* cesium sodium silver antimonide (CsNaAgSb) (P-3m1): r²SCAN+rVV10 magnetic moment 0.00 μ_B/atom
* BaSrAlNbO6 (F-43m): DFT-r2SCAN ρ 5.97 g/cc, signed distance to the hull of all other phases (positive above) 15 meV per atom, cohesion energy 6.34 eV atom⁻¹
* iron nickel silicide (Fe2NiSi3) (Cmmm), (131)-oriented surface: DFT-r2SCAN specific surface energy 1.19 J/m²
* Y4Mg3Si2 (P2/m), (012) surface: DFT-r2SCAN specific surface energy 0.96 J/m²
* beryllium platinum selenide (Be11PtSe12) (Pmna): r²SCANh V/N 17.9 Å³/atom
* magnesium tantalum nitride (MgTa2N4) (R-3): DFT-r2SCAN bulk modulus 124 GPa
* Sc2TlB3 (P-6m2): DFT-r2SCAN magnetic moment 0.00 μ_B/atom
* Mn3SnC (Pm-3m): DFT-r2SCAN rigidity modulus 62 GPa, E-modulus 153 GPa
* SrLa2GaHf5Se3S10 (C2/m): DFT-r2SCAN ρ 5.98 g/cc, signed distance to the hull of all other phases (positive above) 37 meV per atom, cohesion energy 5.58 eV atom⁻¹, total density of states (TDOS) at EF 0.27 per eV per atom
* MgAu2P2S6 (C2): r²SCANh ΔEf -0.51 eV atom⁻¹
* tantalum molybdenum oxide (Ta2Mo2O11) (R-3m), Tc substitutional on Mo: the study of a defect in HSE06 (with r²SCAN+rVV10's lattice and size correction) HSE06 acceptor ionisation energy of the defect, measured from the top of the valence band 3.15 eV, HSE06-calculated depth ΔE of the deepest defect level from the closer of Ec and Ev 1.01 eV, impurity donor depth below the bottom of the conduction band with the HSE06 hybrid functional 1.01 eV
* bismuth indium telluride (BiInTe2) (R-3m), interstitial H atom: r²SCAN+rVV10 binding energy of an extra hydrogen atom to the host lattice -1.05 eV, change in cell volume induced by one extra hydrogen atom -1.5 Å³
* barium bismuth iodide (Ba2BiI) (R-3m), (10-17)-oriented surface: DFT-r2SCAN specific surface energy 0.30 J/m²
* BaSrLuSi2O2S4F3 (P-4m2): DFT-r2SCAN ρ 3.69 g/cc, signed distance to the hull of all other phases (positive above) 175 meV per atom, cohesion energy 5.33 eV atom⁻¹
* barium mercury indium selenide (BaHg6In14Se14) (P-6): r²SCAN+rVV10 V/N 30.1 Å³/atom
* SrSnSe2 (Fd-3m), (100) surface: r²SCAN+rVV10 specific surface energy 0.37 J/m²
* Hf-Pd-Pt-Pb compound HfPd4PtPb2 (I4/mmm): DFT-r2SCAN bulk modulus 63 GPa
* Nb-Tc-Al compound Nb6Tc7Al (R-3): DFT-r2SCAN average vacancy-set energy 2.65 eV
* B1 HfN: DFT-r2SCAN rigidity modulus 164 GPa, E-modulus 413 GPa [lab value: shear modulus = 202 GPa (cubic), Young's modulus = 411 GPa (rock salt)]
* aluminum tantalum selenide (Al2TaSe4) (P-3m1), (10-11)-oriented surface: r²SCAN+rVV10 (remark: perhaps lowered by a distortion) specific surface energy 0.21 J/m²
* TlScHf2N2 (P63/mmc): DFT (LDA) bulk modulus 179 GPa
* Zr2TaCN2(001) (I4/mmm): the study of adsorption in HSE06 (starting from r²SCAN's structures) Ead of H using HSE06 0.03 eV
* Ba3Te2O9 (P63/mmc): DFT-r2SCAN ρ 5.90 g/cc, signed distance to the hull of all other phases (positive above) 54 meV per atom, cohesion energy 4.69 eV atom⁻¹
* Nb2B3Sb (Cmcm): r²SCAN+rVV10 ρ 7.16 g/cc, cohesion energy 6.48 eV atom⁻¹, total density of states (TDOS) at EF 0.244 per eV per atom
* nickel tungsten oxide (NiWO4) (P2/c): r²SCAN+rVV10 magnetic moment 0.00 μ_B/atom
* Ta6CN2 (P-31m): DFT-PBEsol magnetic moment 0.00 μ_B/atom
* scandium telluride (Sc2Te3) (C2/m): r²SCAN+rVV10 ρ 5.23 g/cc, signed distance to the hull of all other phases (positive above) 49 meV per atom, cohesion energy 4.58 eV atom⁻¹ [lab value: Sc2Te3 (phase not stated): density = 5.29 g/cm³, cohesive energy = 4.38 eV per atom (heats of formation)]
* BaMgAl4CSe6 (F-43m), (211) surface: DFT-r2SCAN specific surface energy 0.81 J/m²
* Mg-In compound MgIn9 (R-3m): r²SCAN+rVV10 V/N 25.2 Å³/atom
* CsTh2Co2Ni4Si4As2 (I4/mmm): DFT-r2SCAN V/N 18.2 Å³/atom
* Zr5CTe3 (P63/mcm), spin polarization neglected: DFT-r2SCAN V/N 20.2 Å³/atom
* AgHgTeI (Pmma), (211) surface: r²SCAN+rVV10 (remark: perhaps lowered by a distortion) specific surface energy 0.29 J/m²